Calculated properties

Formula & Symmetry & System & Method & Remark & Result \\
\hline
Fe(acac)3 on clean Cu(111) & - & molecular adsorbate, areal density 0.67 nm⁻² & vdW-DF2 & the same calculation in r2SCAN+rVV10 missed its lab check; partly dissociated, with a bond stretched by over 18% & energy of adsorption, negative when adsorption is favorable -1.20 eV \\
amorphous InGaZnO4 (cooled at 3 K/ps) & - & O atom (bonded to 1 Ga and 2 Zn; 3.12 Å from the defect) at an O vacancy holding one H (charge +1; as H on metal; the missing O was bonded to 1 In and 2 Ga; nearest metals Ga at 1.5 Å, Ga at 2.0 Å, In at 2.5 Å, In at 3.2 Å and Ga at 3.6 Å) & r²SCAN & not checked against measurements; a learned potential made the glass; includes a lasting rearrangement of the glass; without the cell's charged background, about 0.2 eV higher per unit of positive charge; with the core hole its sign may differ & initial-state contribution to the O 1s binding energy shift from the average over O atoms in the defect-free film -0.18 eV; initial-state O 1s core-level binding energy shift relative to the same atom in the defect-free structure -0.25 eV \\
crystalline Pd(acac)2 & - & 2 formula units per primitive cell of the P21/c molecular crystal & r2SCAN+rVV10//rev-vdW-DF2 & the same calculation in rev-vdW-DF2 missed its lab check on differences between like compounds; melting and decomposition are ignored & vapour pressure at 25 °C expressed as log₁₀(p/Pa) -6.2; vapour pressure at 100 °C expressed as log₁₀(p/Pa) -1.5; vapour pressure at 150 °C expressed as log₁₀(p/Pa) 0.7; vapour pressure at 200 °C expressed as log₁₀(p/Pa) 2.4; T$_{sub}$ at a vapor pressure of 1 Torr 465 K \\
gas-phase dissociative ionization e⁻ + Ru(CO)3(thf) → Ru(CO)3 + THF⁺ + 2 e⁻ & - & thf: tetrahydrofuran & r2SCAN-D4//ωB97X-D3(BJ) & not checked against measurements & thermochemical threshold at 0 K 10.25 eV \\
gas-phase Sc(OH)$_3$ fragmentation yielding Sc(OH)$_2$ and OH & - & - & B2GP-PLYP-D3(BJ)//ωB97X-D3(BJ) & not checked against measurements & bond cleavage energy at 0 K 5.45 eV \\
gaseous Te(SiH3)⁺ & - & triplet, cation of: (silyl)tellurium & ωB97M-V//ωB97X-D3(BJ) & the singlet is spin-contaminated, so the true gap is probably about twice this & relative electronic energy of the singlet (triplet = 0) 0.32 eV \\
vacuum-separated HfO$_2$ (111) slab containing 5 cation planes and constructed from the non-centrosymmetric orthorhombic structure (space group Pca2_1) & - & polar axis [001], HCl-covered surfaces (1 HCl/45 Å² each) & one-shot HSE06 on r2SCAN+rVV10 orbitals and geometries & this method missed its lab check; sensitive to the arrangement of H; the k-mesh can miss a band edge & ionization energy from the bulk VBM at the positive polar surface 7.62 eV; ionization energy from the bulk VBM at the negative polar surface 9.98 eV \\
hydroxylated α-cristobalite SiO$_2$(101) (4.9 single silanols/nm²) after adsorption of 4.9 HCl/nm² & - & surface area of 1.63 nm² per cell & HSE06//r2SCAN+rVV10 & - & HOMO level of the slab relative to vacuum -8.53 eV; slab E$_C$ relative to the vacuum level -1.96 eV \\
cubic elemental tantalum & Im$\bar{3}$m & random distribution of interstitial hydrogen, 12.0 defects per 100 lattice sites, static lattice, directionally averaged & LDA + Kubo-Greenwood on PBEsol geometries & not checked against measurements & residual electrical resistivity 7.8 uOhm cm; ratio of residual resistivity ρ$_0$ to defect content 0.65 μΩ cm per % of sites \\
4H-carborundum & - & 4H phase & HSE06 (partly with r2SCAN force constants) & - & upper frequency limit of the phonon spectrum 29.7 THz; direction-averaged v$_{ST}$ 7.36 km/s; speed of sound of the fast TA branch averaged over all directions 7.84 km/s; longitudinal speed of sound v$_L$ averaged over all directions 12.6 km/s \\
Cu at the coincidence interface of Rh(111) with bcc Ta(110) & - & one solute per 0.75 nm² of interface, lattice-matched at 6:5 surface cells with a 19.5° twist, mismatch strain of -0.4% and -2.4% taken up by Ta & PBEsol & not checked against measurements; an idealized interface, with no sites tried inside the Ta & ΔE$_{seg}$ for the most stable segregation site, bulk Rh substitutional reference (negative = attractive) -0.17 eV \\
monoclinic hafnium zirconate & Pc & pair made of La replacing Hf and a H interstitial (La$_{Hf}$–H$_{i}$), ordered alloy, lowest-energy configuration for each charge state & DD-r2SCAN & not checked against measurements & E(-2/0) - E$_{VBM}$ 4.22 eV; ∂(ε(0/-2) − E$_{VBM}$)/∂P 4 meV/GPa; d(E$_C$ − E$_T$)/dp, 0/-2 level 9 meV/GPa \\